First-principles data

Compound  Case  Method  Remark  ΔH_298 with respect to the isolated reactants [kJ/mol]
the product complex of the gas-phase protolysis Ir(EtCp)(CO)2 + HI → IrI(CO)2 + EtCpH  singlet; EtCpH: 1-ethylcyclopentadiene  PBE0-D3(BJ)//ωB97X-D3(BJ)  not checked against measurements  -64.1